{"compound": "InRh2Ta", "space_group": "Fm-3m", "method": "LDA", "density of electronic states g(E) within roughly 0.2 eV on either side of the Fermi level [states/eV per atom]": 1.081, "Fermi-surface average of v_F [10⁵ m/s]": 2.333}
{"compound": "AlAs4B3", "space_group": "R3m", "system": "at 4 GPa", "method": "LDA", "density of electronic states g(E) within roughly 0.2 eV on either side of the Fermi level [states/eV per atom]": 0.095}